Computed values

We ran r2SCANh on RhAg2RbF6 (space group R-3, no. 148) (-0.8% biaxial strain in the (11-20) plane) and found that its computed direct gap Eg,dir is 3.420 eV.

When Hf2OSe (space group P63/mmc) is calculated with GGA-PBEsol, the elastic tensor component C33 is 239.0 GPa, the elastic tensor component C44 is 91.63 GPa, the Poisson's ratio (Voigt–Reuss–Hill average) is 0.306, the polycrystalline longitudinal sound velocity is 4.606 km/s, the polycrystalline transverse sound velocity is 2.436 km/s and the Debye characteristic temperature from elastic data is 329.3 K.

We ran GGA-PBEsol on Ga4AlBAs6 (space group P3m1) and found that its minimum optical phonon frequency ω_min at the Γ point (imaginary modes negative) is 39.46 cm⁻¹.

We ran r²SCAN on InCu2W (space group P4/mmm, no. 123) and found that its (ρλ)_ab is 13.00 10⁻¹⁶ Ω m² and its ρ0λ along c is 14.14 10⁻¹⁶ Ω m².

When Ti2LaCaO6 (space group R32, no. 155) is calculated with GGA-PBEsol, the E_f is -3.3 eV/atom.

When ScPO4 (space group P21/c, no. 14) is calculated with r²SCAN, the E_f is -2.8 eV/atom.

When PbHg4Te5 (space group Imm2) is calculated with r²SCAN, the harmonic mean of the directional hole effective masses is 1.417 m0.

We ran r²SCAN on zinc-blende SiGe (space group F-43m) (+2.4% biaxial strain in the (110) plane) and found that its computed band gap is 0.6 eV. Experimentally, Si0.5Ge0.5 (alloy, amorphous) has an optical gap of 1.45 eV (film, hydrogenated a-Si,Ge:H, about 50 at.% Ge, glow discharge, Tauc plot).